When L12 ScRh₃ is calculated with r²SCAN, the D_calc is 9.929 g/cm^3, the ⟨d_NN⟩ is 2.755 angstrom, the a is 3.896 angstrom and the average Sc-site bond length (12 nearest neighbors) is 2.755 angstrom. In experiments on ScRh3 (Pm-3m), a = 3.898 Å (ordered Cu3Au type). We ran PBEsol on YScHf [I4mm, no. 107] and found that its D_calc is 6.960 g/cm^3, its ⟨d_NN⟩ is 3.148 angstrom, its a is 3.239 angstrom, its c is 14.21 angstrom and its average Hf-site bond length (12 nearest neighbors) is 3.213 angstrom.